Calculated properties

[r2SCAN+U] Co₂PtO₅ [No. 15]: largest atom-resolved magnetic moment = 2.82 μ_B, saturation magnetisation μ_0M_s = 0.00 T, energy of the lowest non-ferromagnetic order relative to the ferromagnetic state = -105 meV per magnetic atom
[r2SCAN+U] FeVO(PO₄) [No. 2]: largest atom-resolved magnetic moment = 3.28 μ_B, saturation magnetisation μ_0M_s = 0.00 T, energy of the lowest non-ferromagnetic order relative to the ferromagnetic state = -14 meV per magnetic atom
[DFT-PBEsol] Cr₂Ru₂Ge [No. 166]: largest atom-resolved magnetic moment = 2.04 μ_B, saturation magnetisation μ_0M_s = 0.06 T, absolute value of the spin polarization at E_F = 13 %, energy of the lowest non-ferromagnetic order relative to the ferromagnetic state = -44 meV per magnetic atom
[hybrid DFT (HSE06)] CsCu3CdF12 [R-3m]: largest atom-resolved magnetic moment = 1.30 μ_B, saturation magnetisation μ_0M_s = 0.00 T, energy of the lowest non-ferromagnetic order relative to the ferromagnetic state = -73 meV per magnetic atom
[DFT (r2SCAN)] Li₂NiAlO₄ [No. 74]: largest atom-resolved magnetic moment = 1.22 μ_B, saturation magnetisation μ_0M_s = 0.25 T, absolute value of the spin polarization at E_F = 1 %, energy of the lowest non-ferromagnetic order relative to the ferromagnetic state = 10.4 meV per magnetic atom
[DFT-PBE] LiFe₃O₅ [No. 9]: largest atom-resolved magnetic moment = 3.18 μ_B, saturation magnetisation μ_0M_s = 0.00 T, energy of the lowest non-ferromagnetic order relative to the ferromagnetic state = -681 meV per magnetic atom
[r2SCAN+U] K2CoFeO4 [P2221]: largest atom-resolved magnetic moment = 3.67 μ_B, saturation magnetisation μ_0M_s = 0.00 T, energy of the lowest non-ferromagnetic order relative to the ferromagnetic state = -302 meV per magnetic atom
[r2SCANh] Cu₂(OH)F₃ [No. 7]: largest atom-resolved magnetic moment = 0.78 μ_B, saturation magnetisation μ_0M_s = 0.00 T, energy of the lowest non-ferromagnetic order relative to the ferromagnetic state = -15 meV per magnetic atom